With r2SCAN on r2SCAN+rVV10 geometries, we obtain for a surface Hf atom (bonded to 6 O, and to O of the adsorbate; 1.6 Å below the adsorbate-free surface's top heavy atom) beside the adsorbed product of the step O-SiMe2(NMe2)* + H2O → O-SiMe2(OH)* + HNMe2 (earlier: SiMe2(NMe2)2 binds at O-H and loses NMe2 as HNMe2) on (-111)-oriented monoclinic HfO2 after surface hydroxylation (2.3 × 10¹⁴ terminal and 2.3 × 10¹⁴ bridging OH groups/cm²) (0.76 nm⁻² coverage) (remark: the product may have lower forms) a ground-state Bader charge of Hf of 2.68 e and a Hf Bader charge (core-hole state, incl. hole charge) of 2.83 e.